[HISS] interstitial O in amorphous Ga-Zn oxide (Ga:Zn = 1:2), at a site where it rests at charge 0 as a peroxide ion, with O bonded to Ga at 1.89 Å, Zn at 1.98 Å, and O bonded to Zn at 1.96 Å, Zn at 1.98 Å (remark: a learned potential made the glass; not checked against measurements, and a related check on crystals missed; a single hole may be bound too weakly; one site in one model; includes a lasting rearrangement of the glass; a lower form of another sort isn't counted): effective U parameter (correlation energy) = -0.84 eV
[HSE] an N vacancy near the interface of SiO2 on Si3N4 (model 2), 2.2 Å into the amorphous Si3N4 from interface 2, at a site bonded to 3 Si (remark: one site in one model; this method missed its lab check): effective U for charge state 0 = -0.49 eV, effective U for charge state -1 = 1.94 eV
[TASK] C_i near the interface of nitrided SiO2 with polar-face 4H-SiC, 0.4 Å into the 4H-SiC from interface 1, the Si face, (0001), of 4H-SiC against nitrided SiO2, bonded to 4 Si at charge +2, bonded to 4 Si at charge -2 (remark: one site in one model; the defect moves or rebonds away from this site; the same calculation in HSE06 missed its lab check): effective U for charge state 0 = 0.98 eV, effective U for charge state -1 = 0.47 eV
[HSE] oxygen interstitial near the heterointerface of an amorphous Al2O3 film on amorphous SiO2, layer: amorphous SiO2, distance from interface 2: 0.1 Å, bonded atoms: 1 Al + 1 O (charge +1), 3 Al (charge -2) (remark: one site in one model; this method missed its lab check): effective U for charge state -1 = -0.70 eV
[HISS] an interstitial O2 molecule in amorphous Ga-Zn oxide (Ga:Zn = 5:1), at a site beside a void where it rests at charge 0 as a triplet O2 molecule, with O bonded to no metal, and O bonded to no metal (remark: a learned potential made the glass; not checked against measurements, and a related check on crystals missed; one site in one model): effective U parameter (correlation energy) = 0.65 eV
[HSE] O-site N near the a-HfO2/a-InGaZn4O7 interface, d = 4.0 Å from interface 2 into a-InGaZn4O7, first shell 1 Ga / 2 Zn (remark: one site in one model; includes a wider rearrangement of the stack; not converged with the cell's size; this method missed its lab check): effective U for charge state +3 = -1.00 eV
[HSE] O-site N near the a-SiO2/a-InGaZnO4 interface, site with 1 Ga, 1 In and 1 Zn neighbors in amorphous InGaZnO4, 2.5 Å away from interface 1 (remark: one site in one model; a nearby site is lower; a lower state of another sort isn't counted; includes a wider rearrangement of the stack; not converged with the cell's size; an unsure charge correction; its depth differs with its charge; this method missed its lab check): effective U for charge state +4 = -0.09 eV
[HISS] nitrogen vacancy near the Si4O5N2/Si(001) interface, at a depth of 3.0 Å in amorphous Si4O5N2 from interface 2, 3-fold coordinated by Si (remark: one site in one model; the defect moves or rebonds away from this site; its rebonding leaves an atom further out short of a bond; the same calculation in HSE06 missed its lab check): effective U for charge state 0 = 0.19 eV
[r²SCAN] O interstitial near the o-Hf0.5Zr0.5O2(100)/a-SiO2 interface, 0.4 Å into the orthorhombic Hf0.5Zr0.5O2 from interface 2, bonded to 1 Hf + 1 Si + 1 Zr at charge +2, bonded to 1 Hf + 1 Si + 1 Zr at charge -2 (remark: one site in one model; the defect moves or rebonds away from this site; the same calculation in HSE06 missed its lab check): effective U for charge state 0 = 1.67 eV, effective U for charge state -1 = -1.48 eV
[HISS] interstitial O near the interface of amorphous Al2O3 on amorphous InGa3Zn2O8, 4.4 Å into the amorphous InGa3Zn2O8 from interface 1, bonded to 1 In + 2 O at charge +2, bonded to 1 Ga + 1 In + 1 Zn at charge -2 (remark: one site in one model; the defect moves or rebonds away from this site; its depth differs with its charge; the same calculation in HSE06 missed its lab check): effective U for charge state 0 = 1.01 eV, effective U for charge state -1 = -0.93 eV
[HISS] Hf_Si near the HfO2/Si(001) interface, 0.4 Å into amorphous HfO2 from interface 2 = lower (001) Si face against HfO2, 2 O + 2 Si coordinated site (remark: one site in one model; includes a wider rearrangement of the stack; not converged with the cell's size; the same calculation in HSE06 missed its lab check): effective U for charge state +1 = 0.64 eV
[HISS] O vacancy near the amorphous La2O3/amorphous SiO2 interface, d = 1.5 Å from interface 2 into a-SiO2, first shell 1 La / 2 Si (remark: one site in one model; includes a wider rearrangement of the stack; not converged with the cell's size; the same calculation in HSE06 missed its lab check): effective U for charge state +1 = 0.36 eV